- amorphous In-Zn oxide (In:Zn = 1:3), O atom (bonded to 1 In and 3 Zn; 3.60 Å from the defect) at interstitial H (charge +1; as a hydroxyl; nearest metals Zn at 2.3 Å, Zn at 2.4 Å, Zn at 2.5 Å, Zn at 2.6 Å and Zn at 2.7 Å): LAK on r2SCAN geometries (remark: such values missed their lab check; a learned potential made the glass) C_Q (e²qQ/h) of ¹⁷O 2.52 MHz
- monoclinic (P21/c) HfO2 with Y on 6.25% of the cation sites and Ta on 6.25% of the cation sites, stress-free, one quasi-random Hf28Y2Ta2O64 cell: r2SCAN+rVV10 (remark: not checked against measurements) average ion-clamped dielectric constant ε_∞ 4.61
- AlCl₃* → AlCl₂* + Cl* on the Al-terminated Al₃Ti(110) surface: RPBE//rev-vdW-DF2 (remark: this method puts whole depositions too far uphill) reaction energy with each species adsorbed separately 0.14 eV
- unimolecular decomposition of TiF₂Cl₂(g) to TiFCl₂(g) and F(g): CCSD(T)//ωB97X-D3(BJ) (remark: not checked against measurements; some of this molecule's thresholds have a large triples correction) D_0 5.60 eV
- rutile TiO2 with 2 B for Ti and 1 O vacancy in 12 formula units, lowest arrangement found, stress-free, space group P1: r2SCAN+rVV10 (remark: not checked against measurements; the rutile cell is partly reconstructed; the rutile cell can't hold a distortion that may lower it) effective number of neighbours coordinating boron 3.4, maximum B displacement from the ideal position 1.65 angstrom, maximum O displacement from the ideal position 0.48 angstrom
- surface reaction Al(N(CH₃)₂)2F(ads) → Al(N(CH₃)₂)F(ads) + N(CH₃)₂(ads) on RuAl(100) with Al termination: r2SCAN+rVV10//rev-vdW-DF2 (remark: the same calculation in rev-vdW-DF2 missed its lab check) forward barrier E_a,fwd, referenced to the adsorbed reactant 1.53 eV, transition-state energy referenced to the vapour-phase reactant -2.18 eV
- amorphous InGaZnO4 (cooled at 270 K/ps), Ga atom (neighbours O at 1.80, 1.88 and 1.89 Å; H at 1.61 Å; nearest metal Zn at 2.88 Å; 1.61 Å from the defect) at an O vacancy holding one H (charge +1; as H on metal; the missing O was bonded to 1 In and 2 Ga; nearest metals Ga at 1.8 Å, Ga at 2.0 Å, In at 2.5 Å, In at 3.2 Å and Zn at 3.2 Å): LAK on r2SCAN geometries (remark: such values missed their lab check; a learned potential made the glass; includes a lasting rearrangement of the glass) ⁷¹Ga quadrupolar coupling constant C_Q -6.3 MHz, quadrupolar asymmetry parameter η_Q 0.39
- polar orthorhombic (space group No. 29, Pca2_1) HfO₂ containing Ta on 12.5% of cation sites and compensating cation-site vacancies on 3.12% of cation sites, stress-free, Hf₂₇Ta₄O₆₄ SQS supercell, one configuration: r²SCAN mean strain-clamped static permittivity, electronic plus ionic 23.7, ε_aa(0) at fixed strain, a being the long axis 20.6, clamped static relative permittivity along b 26.4, static relative permittivity ε_r along the polar c-axis at constant strain 24.1
- the reaction cyclo[C(CH2)CHCHCHCH]* → cyclo[C(CH2)CCHCHCH]* + H* on Al/Sc-terminated Al3Sc(111): harmonic transition-state theory on RPBE//rev-vdW-DF2 log10(k_f/s⁻¹) at 200 °C -2.4, log10(k_f/s⁻¹) at 300 °C 0.3, log10(k_f/s⁻¹) at 400 °C 2.2, log10 of the backward rate constant in site⁻¹ s⁻¹ at 300 °C and unit coverages 1.7, log10 γ at 300 °C, γ = reaction probability per gas-surface collision -7.6
- wurtzite GaN, Na substituting for Ga (NaGa), charge 0, spin 1, about Cs symmetry, nucleus: N with 3 Ga at 1.94 to 1.96 Å and 1 Na at 2.25 Å, with the most spin, mean of 2 alike: r2SCAN on HSE06 geometries (remark: in a test radical the isotropic part was over 25% off the all-electron value) ¹⁴N Fermi contact hyperfine constant 22.7 MHz, b(¹⁴N) in A∥ = a + 2b 16.3 MHz
- Mg–Kr pair (neutral atoms, isolated), lab energies for Kr on stationary Mg, classical scattering off the repulsive wall of the lowest electronic state found: scalar-relativistic r2SCAN (remark: not checked against measurements) nuclear stopping cross section at 445 eV 559 eV Å², nuclear stopping cross section at 1334 eV 908 eV Å², nuclear stopping cross section at 4448 eV 1480 eV Å², nuclear stopping cross section at 13343 eV 2010 eV Å²
- 4H-SiC, Tc substituting for Si (TcSi), Si_h site, net magnetic moment 1 μB when the charge is 0 and 0 μB when it is -1: r²SCAN (remark: such values missed their lab check) E_rel (q = 0, from the q = -1 geometry) 0.22 eV, Huang-Rhys parameter for charge state 0, from the relaxed geometry of charge state -1 3.2, energy of the effective phonon mode at charge 0, 1D configuration coordinate for the 0/-1 transition 52 meV, E_rel (q = -1, from the q = 0 geometry) 0.21 eV, Huang-Rhys parameter for charge state -1, from the relaxed geometry of charge state 0 3.1, energy of the effective phonon mode at charge -1, 1D configuration coordinate for the 0/-1 transition 51 meV
- Al(N(CH3)2)F2 adsorbed on Al-terminated Al3Ta(110): detailed balance with unit sticking on r2SCAN+rVV10//rev-vdW-DF2 (remark: the same calculation in rev-vdW-DF2 missed its lab check on binding energies) desorption rate constant at 200 °C, log10(k/s⁻¹) -13.2, desorption rate constant at 300 °C, log10(k/s⁻¹) -7.7, desorption rate constant at 400 °C, log10(k/s⁻¹) -3.9
- surface-hydroxylated m-ZrO₂(1̄11) (4.5 OH_br/nm²), surface Zr atom (bonded to 6 O, and to Cl of the adsorbate; 1.6 Å below the adsorbate-free surface's top heavy atom; one of 2 alike) beside the adsorbed product of the step O-H* + SiCl4 → O-SiCl3* + HCl, surface coverage 0.75 nm⁻²: HSE06 ΔSCF on r2SCAN+rVV10 geometries (remark: its lab check passed, but had no case like this; the product may have lower forms; less sure for a transition metal in a compound) Zr 3d5/2 core-level shift with respect to the substrate line -0.01 eV
- CCCCC adspecies on the Si termination of NbSi₂(101̄2): r2SCAN+rVV10//rev-vdW-DF2 (remark: the same calculation in rev-vdW-DF2 missed its lab check) formation energy (reference species: CH₄(g), H₂(g)) 8.78 eV
- Y,Nb co-doped antipolar orthorhombic Pbca HfO₂ with 6.25% Y and 6.25% Nb on the cation sites, stress-free, Hf₂₈Y₂Nb₂O₆₄ SQS supercell, one configuration: r²SCAN (remark: not checked against measurements) energy relative to the polar o-phase (Pca2_1) -13.9 meV per formula unit
- wz-AlN:Mg,Ti with 16.7% Mg and 16.7% Ti as percentages of all cation sites, stress-free, Al₃₂Mg₈Ti₈N₄₈ SQS supercell, one configuration: r2SCAN+rVV10 (remark: not checked against measurements) cell parameter a 3.186 angstrom, lattice constant c 5.005 angstrom
- amorphous Si3N4 with 4.3 NH2 and 4.3 NH per nm², MoF6 adsorbed, 1.16 nm² cell: r2SCAN+rVV10 (remark: not checked against measurements; one patch of a glass that a learned potential made; the slab has a lower form) molecular ΔE_ads (negative for binding) -1.23 eV
- baddeleyite-type HfO₂, Co substituting for Hf (CoHf), charge -1, spin 2, about C1 symmetry, nucleus: O with 3 Hf at 2.12 to 2.21 Å and 1 Co at 2.26 Å, 2.26 Å from the atom with the most spin: PBEsol on HSE06 geometries Fermi contact hyperfine coupling a_iso of ¹⁷O -9.15 MHz, ¹⁷O anisotropic hfi parameter (A∥ − a)/2 -3.23 MHz, ¹⁷O quadrupole coupling constant -1.27 MHz, ∫(ρ↑ − ρ↓) dV over the atom's Voronoi cell 0.075 electrons
- Sb adatom on a freestanding 1T-phase HfS₂ monolayer: HSE (remark: not checked against measurements) E_f(q = 0), referenced to bulk Sb 2.23 eV
- surface reaction SiH₃OC(CH₃)(CHC(CH₃)(O))(ads) → acac(ads) + SiH₃(ads) on NiSi₂(111) with Si termination, acac: acetylacetonate: harmonic transition-state theory on optB88-vdW//rev-vdW-DF2 (remark: the same calculation in rev-vdW-DF2 missed its lab check on barriers) log10 of the backward rate constant in site⁻¹ s⁻¹ at 300 °C and unit coverages 3.6, log10 γ at 300 °C, γ = reaction probability per gas-surface collision 0.0
- a-SiO₂ with OH coverage of 4.1 nm⁻², C atom (in C4H10AlO; bonded to H, O and 2 C) of reacted AlMe2(OiPr) (split into C4H10AlO (on O) and CH3 (on Si)), surface coverage 0.69 nm⁻²: PBEsol ΔSCF on r2SCAN+rVV10 geometries (remark: not checked against measurements; one small patch, and a learned potential made the glass; the surface is metastable, as it has a lower form; other products may be lower) chemical shift of the C 1s binding energy against C with H, O and 2 C neighbours in a free dimethylaluminium isopropoxide (DMAI) molecule 0.20 eV
- reaction IrCp(CO)* → Ir(Cp)* + CO* on Al/Ir-terminated IrAl(110): r2SCAN+rVV10//rev-vdW-DF2 (remark: this method puts whole depositions too far uphill) reaction energy with each species adsorbed separately -0.40 eV
- Ru–Sb pair (neutral atoms, isolated), lowest electronic state found, unrestricted calculation: scalar-relativistic r2SCAN (remark: spin-contaminated, so the true ground state's may differ) N_α − N_β at R = 2.2 Å 1